BaMnAsO6 (P312) / r2SCAN+U / on-site magnetic moment m_Mn: 2.41 Bohr magnetons / on-site magnetic moment m_O: -0.12 Bohr magnetons
CrGeON (#123) / hybrid DFT (HSE06) / computed Eg: 0.00 eV
Ca3Ag2Ge4 (C2/m) / DFT (r2SCAN) / volume: 22.1 A^3/atom
C22H22O4 (#2) / r2SCAN+rVV10 / carbon 2p occupation number per atom: 2.8 / normalized first moment of the occupied C 2p projected density of states about the VBM: -4.62 eV / hydrogen 1s occupation number per atom: 0.7 / normalized first moment of the occupied H 1s projected density of states about the VBM: -5.32 eV / oxygen 2p occupation number per atom: 4.4 / normalized first moment of the occupied O 2p projected density of states about the VBM: -3.97 eV
Ba2Pt4Ga3Sb (P-4m2) / DFT (r2SCAN) / imaginary part of the dielectric constant due to interband transitions at 0.5 eV: 65 / imaginary part of the dielectric constant due to interband transitions at 0.75 eV: 42 / imaginary part of the dielectric constant due to interband transitions at 1 eV: 30 / imaginary part of the dielectric constant due to interband transitions at 1.25 eV: 26 / imaginary part of the dielectric constant due to interband transitions at 1.5 eV: 28 / imaginary part of the dielectric constant due to interband transitions at 2 eV: 16
Al2PtV (#123) / DFT (r2SCAN) / normalized volume derivative of the magnetic moment, (V/M)(dM/dV): 1.01 / inverse volume compressibility: 159 GPa
Au8Nb (#139) / DFT (r2SCAN) / (ρλ)_max (worst transport axis): 27.1 ×10⁻¹⁶ Ω m²
NiSbSe4 (P2/m) / r2SCAN+rVV10 / volume: 22.9 A^3/atom